Computed values

gaseous Al(NEt2)2, name: bis(diethylamido)aluminium; G0W0@ωB97X-D3(BJ)//ωB97X-D3(BJ) (remark: not checked against measurements); binding energy of occupied level 1 counted down from the HOMO, degenerate levels counted once: 7.2 eV; binding energy of occupied level 2 counted down from the HOMO, degenerate levels counted once: 8.0 eV; binding energy of occupied level 3 counted down from the HOMO, degenerate levels counted once: 8.2 eV; binding energy of occupied level 4 counted down from the HOMO, degenerate levels counted once: 8.5 eV; binding energy of occupied level 5 counted down from the HOMO, degenerate levels counted once: 10.9 eV; binding energy of occupied level 6 counted down from the HOMO, degenerate levels counted once: 11.1 eV